Calculated properties

## Pd₂Cu₂Sn (C2/m), +3% biaxial strain in the (001) plane
rev-vdW-DF2 results
density of states within about 0.2 eV of the Fermi energy: 0.399 states/eV per atom

## Sr₆SnSiNF (F4̄3m)
r2SCAN meta-GGA results
atomic volume: 27.5 A^3/atom

## Mn₂W₅ (C2/m)
r2SCAN meta-GGA results
mean bond length between the Mn site and its 8 nearest neighbours: 2.692 Å

## fluorite-type PtSn₂ (Fm3̄m), +1.5% biaxial strain in the (111) plane, other dimensions held
HSE06 hybrid DFT results
theoretical VBM–CBM gap: 0.00 eV

## pyrite-type RuS₂ (Pa3̄)
r2SCAN+D3(BJ) results
theoretical smallest direct gap: 1.171 eV
expt.: smallest direct gap 1.85 eV

## La₈Al₂Sb₂SeS₃ (C2/m)
HSE06 hybrid DFT results
atomic volume: 29.8 A^3/atom

## InAlO₃ (R3c), -1.5% biaxial strain in the (0001) plane, other dimensions held
HSE06 hybrid DFT results
theoretical VBM–CBM gap: 4.32 eV

## TlCrF6 (R-3), -0.75% biaxial strain in the (0001) plane
r2SCAN+rVV10 results
atomic volume: 12.8 A^3/atom

## K3MnO4 (I-42m)
TM results
net spin moment: 0.25 μ_B/atom

## MnCoP (P4/nmm)
MACE-MPA-0 (machine-learned potential) results
stiffness matrix element C44: 76.26 GPa
Poisson's ratio (Hill): 0.252
aggregate compressional wave velocity V_P: 6.042 km/s
polycrystalline transverse sound velocity: 3.481 km/s
Debye temperature (elastic): 505.1 K

## FeRuPd₂ (P3m1)
SevenNet-l3i5 (machine-learned potential) results
E_form: 0.16 eV/atom

## FeRu₂Co₂Pt₄ (Cm)
PBEsol+DMFT results
largest long-lived d-shell local moment in the paramagnetic state: 2.355 Bohr magnetons
highest instantaneous on-site magnetic moment of the d electrons: 2.708 Bohr magnetons

## Sc₂AgGa₂ (P4/mbm)
HSE06 hybrid DFT results
theoretical VBM–CBM gap: 0.00 eV

## SnIn₂Se₄ (R3̄m)
rev-vdW-DF2 results
E_form: -0.48 eV/atom

## YbPd₂Pt (P4/mmm)
LDA+SOC results
atomic volume: 15.9 A^3/atom

## ordered Ba₀.₂₅Ca₀.₇₅O (Cmmm)
r2SCAN+rVV10 results
m_e*: 0.57 m_e